Formula, Symmetry, System, Method, Remark, Result
Sc3PdAl3Si2, P-62m, "(10-10) surface, 11.4 Å film", r²SCAN+D3(BJ), -, DOS within ~0.2 eV of EF 0.275 states/eV per atom
La3SeS2, P-3m1, "neutral La interstitial, 24-atom cell, from the pure elements", r2SCAN, -, ΔEf 5.0 eV
Cs1 Rb1 S4 Sb2(1 0 0) slab, C2, thickness t = 19.7 Å, HSEsol, -, calculated smallest direct gap 2.545 eV
intermetallic RhPt2CuAl8, P422, -, r2SCAN, -, DOS within ~0.4 eV of EF 0.383 states/eV per atom
zirconium titanium tin sulfide ZrTi2Sn2S10, P3m1, "neutral lithium at an interstitial site, relative to the pure elements, supercell of 45 atoms", rVV10, -, ΔEf -1.9 eV
intermetallic Zn2Ga2Al3, P-1, "neutral missing gallium atom, 28-atom host supercell", r2SCAN, -, DOS within ~0.4 eV of EF 0.350 states/eV per atom
Ga8Te3Se4S, Pm, "neutral Te vacancy (site 3 of 3), 32-atom cell", HSE06+D3(BJ), -, calculated largest energy gap near the Fermi level 0.812 eV; calculated energy gap between occupied and unoccupied states 0.812 eV
intermetallic Zr2Ni7(0 0 1) slab, C2/m, thickness t = 6.0 Å, r2SCAN, -, WF 4.9 eV
Ge1 Sb2 Te4, R3m, "sheet, 2 ML", r2SCAN, doubtful, CBM depth below vacuum 5.1 eV
As1 Hf2 Si1 Te2, P-4m2, -, LDA, -, DOS within ~0.2 eV of EF 0.235 states/eV per atom; Hill shear modulus 39.66 GPa; VRH Young's modulus 95.90 GPa; elastic stiffness constant C11 173.5 GPa; elastic stiffness constant C12 48.65 GPa; elastic stiffness constant C13 27.97 GPa
InAl4PAs4, Imm2, "Mg substituting for Al (site 2 of 4), 1 in 20", r2SCAN, -, substitution energy E_sub 0.9 eV
intermetallic Pd2Ag7, P-31m, -, PET-OMat-S (machine-learned potential), -, enthalpy of formation 0.0 eV/atom
VPt3, Pm-3m, "W substituting for Pt, 1 in 24", r2SCAN, -, cell length a 3.900 Å; average bond length at the dopant site (12 nearest neighbors) 2.735 Å; ΔV_atom/V_atom 0.097 %
Na2BaFeV2O8, P-3m1, -, PBEsol, -, DOS within ~0.4 eV of EF 0.245 states/eV per atom; spin polarization P close to the Fermi level -99.99 %; max. atomic spin moment ms 3.529 Bohr magnetons
C1 N2 Nb1 Ta2(11-20) slab, P3m1, thickness t = 5.9 Å, HSE06, -, WF 4.4 eV
intermetallic SrNiIn4, Cmcm, -, PBEsol, -, volume per atom 23 Å^3/atom
barium sulfide Ba2S, P4/nmm, "neutral sulfur interstitial, Ba-rich limit, 24-atom supercell", PBEsol, -, ΔEf 0.1 eV
intermetallic Ta2Co3Au2(0001) slab, R-3m, thickness t = 19.9 Å, r2SCAN, -, calculated bandgap energy 0.0 eV
HfZr4Se7Te3, P3m1, "Cl substituting for Se (site 7 of 7), 1 in 21", HSE06+D3(BJ), -, DOS within ~0.4 eV of EF 0.213 states/eV per atom
Zr3Pd4As4, I-42m, -, r2SCAN, -, volume per atom 20 Å^3/atom
intermetallic VPd2Cu(1 1 0) slab, P4/mmm, thickness t = 9.6 Å, r2SCAN, -, WF 4.6 eV
gallium aluminum phosphide GaAl2P3, Pmm2, "cadmium at the aluminum position (site 2 of 3), 1/8 substitution", PBEsol, -, calculated largest energy gap near the Fermi level 1.260 eV; calculated energy gap between occupied and unoccupied states 0.000 eV
Hg6 Mg2 S1 Se1 Te6, Pm, -, HSE06, -, calculated bandgap energy 0.4 eV
intermetallic CoCu(11-20) slab, R-3m, thickness t = 6.2 Å, r²SCAN+rVV10, -, DOS within ~0.2 eV of EF 0.575 states/eV per atom; spin polarization P close to the Fermi level -49.28 %; max. atomic spin moment ms 2.099 Bohr magnetons